Crystal, Case, Theory, Remark, ¹¹⁵In nuclear quadrupole coupling constant (C_Q) [MHz]
amorphous phase of InGaZnO4 (3 K/ps quench), "In atom (bonded to 6 O; 3.84 Å from the defect) at an O vacancy holding two H (charge 0; as two H on metals; the missing O was bonded to 2 In and 1 Ga; nearest metals Ga at 1.9 Å, In at 2.0 Å, In at 2.5 Å, Zn at 3.1 Å and Ga at 3.4 Å)", LAK on r2SCAN geometries, "such values missed their lab check, which had only other elements; a learned potential made the glass", 158